Computed values

Task: estimate the DFT-LDA result for ordered Ti$_{0.5}$Zr$_{0.5}$O$_2$ (space group C2/m, monoclinic) (under uniaxial strain of +3% in the [001] direction).
Answer: hole effective mass m$_h$* harmonically averaged over directions 2.181 m_0

Q: What does r2SCAN meta-GGA give for ordered TaW$_{0.8}$Mo$_{0.2}$ (space group P4/mmm, tetragonal) (under uniaxial strain of -3% in the [110] direction)?
A: The a-axis lattice constant is 3.199 angstrom, the c is 16.26 angstrom, the crystal density is 17.35 g/cm^3, the mean nearest-neighbor separation is 2.742 angstrom, the minimum first-shell distance around W is 2.744 angstrom and the maximum first-shell bond length around tungsten is 2.831 angstrom.